Computed values

rev-vdW-DF2 predicts that NO on Rh(211) has a shortest N-Rh distance (adsorbate N, surface Rh) of 1.93 angstrom and a r(N–O) within the adsorbate of 1.19 angstrom.